With r2SCAN + transition-state theory, we obtain for oxygen vacancy, low-density amorphous InGaZnO$_{4}$, 4.75 g/cc (sample #7, 168 atoms) (remark: a learned potential made the glass; not checked against measurements) a log10 of the defect diffusion coefficient in cm²/s at 100 °C, with the Fermi level at the CBM and trapping at charge 0 of -23.1, a log10 of the defect diffusion coefficient in cm²/s at 200 °C, with the Fermi level at the CBM and trapping at charge 0 of -18.7, a log10 of the defect diffusion coefficient in cm²/s at 300 °C, with the Fermi level at the CBM and trapping at charge 0 of -15.9 and a log10 of the defect diffusion coefficient in cm²/s at 400 °C, with the Fermi level at the CBM and trapping at charge 0 of -13.9.